First-principles data

SrMgAl in Imma by r2SCAN meta-GGA -> permittivity at 633 nm (ε1) -8.9, permittivity at 633 nm (ε2) 15
orthorhombic Y3InTe6 in No. 36 by r²SCAN+rVV10 shifted to the HSE06 gap -> refractive index at long wavelengths 2.99, electronic permittivity 8.95, refractive index at 589 nm 3.54, birefringence at long wavelengths 0.121, birefringence at 589 nm 0.293, onset of direct absorption at 1 per μm 1.71 eV
TlCu2IBr2 in P21/m by r²SCAN+rVV10 -> shear modulus 9.5 GPa, Young's modulus 24.8 GPa, Poisson ratio 0.31, density 6.39 g/cm³, hydrostatic bulk modulus 20.7 GPa, universal anisotropy index 0.70
BaGaSn in P3m1 by r2SCAN meta-GGA -> colour CIELAB (L*) 70, colour CIELAB (a*) 11, colour CIELAB (b*) -1, colour CIELAB (C*) 11
tetragonal La2MgPd4Ga3 in No. 115 by r2SCAN meta-GGA -> reflectance (450 nm) 43 %, reflectance (550 nm) 53 %, reflectance (633 nm) 62 %, reflectance (650 nm) 65 %
Ba3Zn3In2 in Cmcm by r2SCAN meta-GGA -> field gradient Vzz (In) -2.25 ×10²¹ V/m², field gradient's asymmetry (In) 0.28, quadrupole coupling size (In) 42.0 MHz, highest NQR line (In) 6.96 MHz
monoclinic Ag2In3Sn4 in No. 12 by r2SCAN meta-GGA -> field gradient Vzz (Ag) 1.96 ×10²¹ V/m², field gradient's asymmetry (Ag) 0.78
monoclinic K3NpF6 in No. 14 by r²SCAN+U -> magnetisation 0.24 T
Ba2CdTe2F2 in P-4m2 by r²SCAN+rVV10 -> distance to the next valence band 0.00 eV
Na4PdIn3O8 in C2/m by HSE06 hybrid DFT -> calculated band gap 2.21 eV
orthorhombic Rh6Zn5Sb in No. 71 by r2SCAN meta-GGA -> absorption of a small sphere in water (400 to 700 nm) 17 μm²/μm³, absorption of a small sphere in water (700 to 1350 nm) 7.1 μm²/μm³
hexagonal Sc6NiSe2 in No. 189 by r2SCAN meta-GGA -> interband ε2 (3 eV) 11, interband ε2 (5 eV) 7.2